Computed values

## zinc-blende InP (F-43m), B on P's site
r²SCAN+rVV10 results
shortest B–In bond length, q = -1: 2.25 Å
displacement of B from the lattice site in charge state -1: 0.02 Å